Calculated properties

* gaseous SiI, name: iodosilylidyne radical: ωB97X-D3(BJ) Hirshfeld charge q(Si) 0.09 e, Hirshfeld charge q(I) -0.09 e, Hirshfeld spin on Si 0.87, Hirshfeld spin on I 0.13
* gaseous SiMe(NCO)⁻, doublet, anion of: (isocyanato)(methyl)silicon: ωB97X-D3(BJ) Hirshfeld charge q(Si) -0.25 e, q_Hirshfeld(CH₃) -0.27 e, Hirshfeld charge on the isocyanato ligand -0.48 e, Hirshfeld spin on Si 0.79, net Hirshfeld spin population (α − β) on Me 0.10, Hirshfeld spin population on the isocyanato ligand 0.12
* gaseous SiH3(iBu), name: isobutylsilane: ωB97X-D3(BJ) Hirshfeld charge q(Si) 0.30 e, stockholder (Hirshfeld) charge on each H atom attached solely to the central Si -0.08 e, Hirshfeld charge on the isobutyl ligand -0.05 e
* gaseous SiMe(OH)⁺, doublet, cation of: hydroxo(methyl)silicon: ωB97X-D3(BJ) Hirshfeld charge q(Si) 0.78 e, q_Hirshfeld(CH₃) 0.19 e, charge on the hydroxy group from Hirshfeld population analysis 0.04 e, Hirshfeld spin on Si 0.69, net Hirshfeld spin population (α − β) on Me 0.21, Hirshfeld spin density on the hydroxide ligand 0.10